Simulation summary

With r2SCAN with spin–orbit coupling, we obtain for distorted perovskite calcium hafnium sulfide an undoped electrical conductivity over relaxation time along the a axis at 900 K of 0.00012 ×10¹⁸ per Ω m s, a b-axis electrical conductivity per relaxation time σ/τ of the undoped material at 900 K of 0.00014 ×10¹⁸ per Ω m s and a ratio of c-axis electrical conductivity to relaxation time at 900 K without doping of 9.7e-05 ×10¹⁸ per Ω m s.